Computed values

1. AlBN2 in No. 156, neutral N vacancy (next to 1 Al and 3 B), 36 atoms/cell: PBE net spin magnetisation per cell 0.921 μ_B, maximum site-projected spin moment 0.259 μ_B
2. Cs2AgYF6 in No. 225, neutral Y vacancy, 40 atoms/cell: HSE06 net spin magnetisation per cell 2.999 μ_B, maximum site-projected spin moment 0.643 μ_B
3. paraelectric SbSI in No. 62, Sb-site Sn, substitution level 1/8: LDA (remark: doubtful: the moment doesn't fit the electron count, so bands are partly filled on this k-mesh) net spin magnetisation per cell 0.667 μ_B, maximum site-projected spin moment 0.166 μ_B
4. periclase (MgO), neutral Mg vacancy, 32 atoms/cell: r2SCAN net spin magnetisation per cell 2 μ_B, maximum site-projected spin moment 0.177 μ_B